DFT results

DFT-r2SCAN gives Na on B's site in zinc-blende BP [F-43m] (charge +1, 1 unpaired electron, Na relaxed off the site) (remark: rough, as its spin state depends on the k-points; rough, as an atom is too loosely held to be harmonic; its structure depends on the supercell's size) an on-site force constant of Na (softest direction) of 1.6 eV/Å², an on-site force constant of Na (intermediate direction) of 10.6 eV/Å² and an on-site force constant of Na (stiffest direction) of 12.2 eV/Å².